DFT results

Q: What does HSE06 hybrid DFT give for ZrVP (P-62m) (on the lattice of ZrMoP)?
A: The calculated E_gap is 0.00 eV.

Q: What does r2SCAN meta-GGA give for orthorhombic CaMgRh2C2 (Fmmm)?
A: The calculated E_gap is 0.00 eV.